Simulation summary

Q: What does r²SCAN+rVV10 with HSE06 band edges give for a film of SnS₂(0001) on NaBr(100)?
A: The valence band offset Ev(SnS₂) − Ev(NaBr) is -0.484 eV and the conduction band offset Ec(SnS₂) − Ec(NaBr) is -3.54 eV.

Task: estimate the r²SCAN+rVV10 with HSE06 band edges result for Fm-3m CaSe(100) on Pnnm FeAs2(101).
Answer: valence band offset Ev(CaSe) − Ev(FeAs₂) -0.835 eV and conduction band offset Ec(CaSe) − Ec(FeAs₂) 0.687 eV

Q: What does r²SCAN+rVV10 with HSE06 band edges give for a film of ThO₂(110) on CuGaSe₂(110)?
A: The valence band offset Ev(ThO₂) − Ev(CuGaSe₂) is -2.96 eV and the conduction band offset Ec(ThO₂) − Ec(CuGaSe₂) is 1.71 eV.

Task: estimate the r²SCAN+rVV10 with HSE06 band edges result for a film of TeO₃(123̄2) on Ag₃AsSe₃(112̄0).
Answer: valence band offset Ev(TeO₃) − Ev(Ag₃AsSe₃) -2.98 eV and conduction band offset Ec(TeO₃) − Ec(Ag₃AsSe₃) -1.18 eV

Task: estimate the r²SCAN+rVV10 with HSE06 band edges result for P42/mnm MgF2(100) on I41/amd ZrSiO4(110), fit 2.
Answer: valence band offset Ev(MgF₂) − Ev(ZrSiO₄) -2.64 eV and conduction band offset Ec(MgF₂) − Ec(ZrSiO₄) 0.498 eV

Q: What does r²SCAN+rVV10 with HSE06 band edges give for a film of GaSb(110) on cubic GeTe(100), fit 2?
A: The valence band offset Ev(GaSb) − Ev(GeTe) is -0.0661 eV and the conduction band offset Ec(GaSb) − Ec(GeTe) is 0.267 eV.

Task: estimate the r²SCAN+rVV10 with HSE06 band edges result for Pnma MoO3(100) on Fm-3m MgO(100).
Answer: valence band offset Ev(MoO₃) − Ev(MgO) -1.49 eV and conduction band offset Ec(MoO₃) − Ec(MgO) -4.97 eV

Q: What does r²SCAN+rVV10 with HSE06 band edges give for a film of WS₂(0001) on AlP(110)?
A: The valence band offset Ev(WS₂) − Ev(AlP) is 0.891 eV and the conduction band offset Ec(WS₂) − Ec(AlP) is 0.129 eV.

Q: What does r²SCAN+rVV10 with HSE06 band edges give for a film of MgBr₂(0001) on cubic GaN(110), fit 3?
A: The valence band offset Ev(MgBr₂) − Ev(GaN) is -1.59 eV and the conduction band offset Ec(MgBr₂) − Ec(GaN) is 0.867 eV.

Q: What does r²SCAN+rVV10 with HSE06 band edges give for a film of OsSb₂(101) on RuSb₂(101)?
A: The valence band offset Ev(OsSb₂) − Ev(RuSb₂) is -0.102 eV and the conduction band offset Ec(OsSb₂) − Ec(RuSb₂) is 0.261 eV.

Q: What does r²SCAN+rVV10 with HSE06 band edges give for a film of hexagonal MoS₂(0001) on BaS(100)?
A: The valence band offset Ev(MoS₂) − Ev(BaS) is -0.177 eV and the conduction band offset Ec(MoS₂) − Ec(BaS) is -1.80 eV.

Q: What does r²SCAN+rVV10 with HSE06 band edges give for Fm-3m CaO(100) on Pnma GeSe(100)?
A: The valence band offset Ev(CaO) − Ev(GeSe) is -1.86 eV and the conduction band offset Ec(CaO) − Ec(GeSe) is 2.12 eV.